Hf4TaN4 (I4/m), dilute V solute by DFT (r2SCAN) -> dissolution energy of vanadium 0.20 eV, solution energy of V at the solubility limit 0.47 eV, volume change per V solute atom -2.6 Å^3